optB86b-vdW gives a neutral Bi vacancy in RbInBiH (R3m) (32-atom cell) (remark: doubtful: the moment doesn't fit the electron count, so bands are partly filled on this k-mesh) a total spin magnetic moment of the cell of 0.550 μB and a maximum local spin moment of 0.043 μB.

HLE17 gives a Co-on-Al substitution in AlGaMg3N4 (Cc) (site fraction 1/4) a total spin magnetic moment of the cell of 4.004 μB and a maximum local spin moment of 2.538 μB.

r²SCAN+D3(BJ) predicts that an Al-on-Si substitution in O5SiTiZn (Cc) (site fraction 1/4) has a total spin magnetic moment of the cell of 1 μB and a maximum local spin moment of 0.707 μB.

HSE06 gives a neutral Ga antisite on the As site (site 2 of 4) in As6GaIn7P2 (Pmm2) (32-site supercell) (remark: doubtful) a total spin magnetic moment of the cell of 0.000 μB.

LDA gives a Se-on-Br substitution in Br6CdCsSc (P312) (site fraction 1/18) a total spin magnetic moment of the cell of 1 μB and a maximum local spin moment of 0.891 μB.

PBEsol gives a neutral Mg self-interstitial in Mg3MnN3 (P-3) (42-site supercell) a total spin magnetic moment of the cell of 0.000 μB and a maximum local spin moment of 1.642 μB.

PBEsol predicts that a neutral O vacancy (4-fold site) in AlNiO4Sc (Imma) (28-site supercell) (remark: not the ground state) has a total spin magnetic moment of the cell of 7.917 μB and a maximum local spin moment of 1.550 μB.

vdW-DF-C09 gives Co substituting for S (site 1 of 3) in ZrS3 (P21/m) (1 in 24) a total spin magnetic moment of the cell of 1 μB and a maximum local spin moment of 0.984 μB.